{"compound": "BHOC(CH3)(CHC(CH3)(O))* → BOC(CH3)(CHC(CH3)(O))* + H* on Co(0001)", "method": "optB88-vdW//rev-vdW-DF2", "remark": "not checked against measurements", "reaction energy at infinite separation of the adsorbed species [eV]": 0.06}